DFT results

[optB86b-vdW on r2SCAN geometries] Zr (zirconium) [P63/mmc, #194], solute Fe atoms (remark: the same calculation in r2SCAN missed its lab check on differences between solutes): Q_vac (equilibrium, from the most stable site) = 2.96 eV
[DD-r2SCAN] alpha-quartz silica [P3221, #154], Ga(Si)–As(Si) pair, most favourable atomic arrangement for each defect charge (remark: not checked against measurements): (0/+) donor level above the valence band = 2.25 eV, ∂(ε(+1/0) − E_VBM)/∂P = 18 meV/GPa, shift per unit pressure of the (+1/0) trap depth measured from the conduction band edge, E_C − E_T = 111 meV/GPa